When a neutral Mn vacancy (V_{Mn}) in Al1 Cr1 Mn1 O4 (space group No. 74) (28-atom cell, from the pure elements) is calculated with r²SCAN, the formation energy is 5.08 eV. When a neutral Co-on-Ni antisite (site 4 of 7) in CoPdNi10 (space group Imm2) (36-atom cell, from the pure elements) is calculated with BEEF-vdW (remark: doubtful: it includes the strain energy of another functional's geometry), the formation energy is -0.10 eV. We ran r²SCAN on a neutral O vacancy (V_{O}) (next to 3 Mg and 1 Sn) in ordered Mg2Sn0.5Si0.5O4 (space group No. 12) (28-atom cell, from the pure elements) and found that its formation energy is 4.82 eV. We ran PET-MAD-S 1.6 (machine-learned potential) on a neutral Ag vacancy in Zr2Pd2Ag2InAl (space group P-4m2) (32-atom cell, from the pure elements) and found that its formation energy is -0.20 eV. When neutral antisite Mg on the Pb sublattice (Mg_{Pb}) (next to 3 S and 3 Se) in Mg2 Pb3 S4 Se1 (space group No. 12) (30-atom cell, from the pure elements) is calculated with MACE-MPA-0+D3(BJ) (machine-learned potential), the formation energy is -1.45 eV. We ran PET-OMAD-S (machine-learned potential) on a neutral Ge vacancy (V_{Ge}) (site 4 of 8) in Ge2 Ni1 Pt1 Ti2 (space group No. 6) (48-atom cell, from the pure elements) and found that its formation energy is 3.83 eV. We ran PBEsol on a neutral La vacancy in La2Mn3ZnGe4 (space group P-4m2) (30-atom cell, from the pure elements) and found that its formation energy is 4.17 eV. When neutral antisite Be on the Mg sublattice (Be_{Mg}) in Be1 Mg1 O4 Zn2 (space group No. 121) (40-atom cell, from the pure elements) is calculated with r²SCAN, the formation energy is 0.60 eV.